Simulation summary

compound, case, method, remark, Gibbs free energy of the second transition state (H transfer) relative to the separated reactants at 25 °C [kJ mol⁻¹]
Si-O bond cleavage in Si(OH)₂F-OH by HF in aqueous solution, "3 extra explicit H2O, [etchant] = 1 M, associative pathway", PBE0-D3(BJ)/SMD//B3LYP-D4, "this method missed its lab check; in ωB97M-V/SMD it lies below a neighboring minimum, so is no barrier from that side", 19.9